Calculated properties

We ran HSEsol on a (11-20)-oriented film of SrGeF (film thickness ~8 Å, plane indexed on the ordered lattice, Si replacing the outermost Ge atoms) and found that its calculated band gap is 0.65 eV.
When the neutral point defect Xe_i in GeS2-II (30 atoms per supercell) is calculated with GW (G0W0@r2SCAN), the calculated widest gap near the Fermi level is 3.367 eV and the calculated gap between filled and empty levels is 3.367 eV. Measurements on undoped GeS2 (amorphous) find an optical gap of 3.07 eV.
When ScAsTe (space group P4/nmm) is calculated with vdW-DF3-opt1, the density of states within about 0.4 eV of the Fermi level is 0.322 states/eV per atom.
When HfGe2SiO8 (space group C2/m) is calculated with optB86b-vdW, the calculated widest gap near the Fermi level is 2.495 eV and the calculated gap between filled and empty levels is 2.495 eV.
We ran HSE06 hybrid DFT on AlRhRuTi (110) (space group F-43m) (4.3-Å-thick slab) (remark: doubtful: it includes the strain energy of another functional's geometry) and found that its surface energy is 2.65 J/m2.
We ran DFT (PBEsol) on the neutral point defect Ta_In in In2NbTa2S6 (space group C2) (33 atoms per supercell) and found that its mean outward shift of the defect site's first shell of neighbours is -0.106 Å and its largest shift of a host atom is 0.367 Å.
When CuIr2Sc3 (100) (space group Cmmm) (9.1-Å-thick slab) is calculated with HSE06 hybrid DFT, the density of states within about 0.2 eV of the Fermi level is 0.499 states/eV per atom.
We ran r2SCAN meta-GGA on the neutral point defect V_Rh (site 3 of 3) in Ga4Rh3IrLa2 (space group P-4m2) (30 atoms per supercell) and found that its density of states within about 0.4 eV of the Fermi level is 0.521 states/eV per atom.
When HgCaSrAs2 (110) (space group Cmc21) (12.7-Å-thick slab) is calculated with WC (remark: doubtful: it includes the strain energy of another functional's geometry), the surface energy is 0.88 J/m2.
When the point defect P_O in α-TeO2 (dopant: P, 6.25%) is calculated with r2SCAN+rVV10, the net spin moment of the cell is 1 μB and the largest spin moment on one atom is 0.474 μB.
We ran DFT (PBEsol) on the (010) surface of TiAl5 (space group C2/m) (8.5 Å film) and found that its calculated band gap is 0.00 eV.
When Cu3AgZn2Sn2S8 (space group P1) is calculated with r2SCAN-L (remark: doubtful: it includes the strain energy of another functional's geometry), the energy of mixing from Cu2ZnSnS4 and Ag2ZnSnS4 in the Pmc21 structure is 5.496 meV/atom.
When a neutral B-on-Fe antisite in FeB2O4 (space group C2/c) (28-atom cell) is calculated with DFT (PBEsol) (remark: not the ground state), the density of states within about 0.4 eV of the Fermi level is 0.179 states/eV per atom, the net spin moment of the cell is 11 μB and the largest spin moment on one atom is 3.467 μB.
When Zn3Cu2AuHf3 (space group P31m) is calculated with r2SCAN+D3(BJ), the density of states within about 0.4 eV of the Fermi level is 0.530 states/eV per atom.
When Y2RhSi3 (space group P63/mmc) is calculated with HSE06 hybrid DFT (remark: doubtful: it includes the strain energy of another functional's geometry), the formation energy is -1.08 eV/atom.
We ran HSE06 hybrid DFT on Hg3ZnCd2S5Te (space group P1) and found that its calculated band gap is 1.21 eV.
When the neutral point defect V_Sb in AlGaNSb (space group Cc) (relative to the pure elements, supercell of 40 atoms) is calculated with DFT-LDA (remark: doubtful: it includes the strain energy of another functional's geometry), the formation energy is 2.42 eV.
We ran r2SCAN meta-GGA on GaB4As3PSb (space group P1) and found that its hole mass (harmonic mean over directions) is 0.219 m_e and its energy of mixing from GaB4P4Sb and GaB4As4Sb in the I-4 structure is 1.791 meV/atom.
When IrPt4Pd3 (space group I4/mmm) is calculated with PET-OMat-S (machine-learned potential), the volume is 15.3 Å³/atom.
We ran DFT-LDA on the (100) surface of CuIn2AsSe2 (space group I-4m2) (8.4 Å film) and found that its electron affinity is 4.73 eV.
When LaNa2SbTe3S (space group Pm) is calculated with r2SCAN+D3(BJ)-ATM, the calculated band gap is 1.37 eV.
We ran PET-MAD-S 1.6+D3(BJ) (machine-learned potential) on scheelite-type ScLiF4 and found that its formation energy is -3.96 eV/atom.
We ran DFT (PBEsol) on the (100) surface of ZrPd2Cu (space group I4/mmm) (5.9 Å film) and found that its surface energy is 2.19 J/m2.
We ran MACE-MPA-0 (machine-learned potential) on the point defect Ag_Hg in ordered Mg0.75Hg0.25Se (space group Pmn21) (1 out of 4) and found that its substitution energy is 0.29 eV.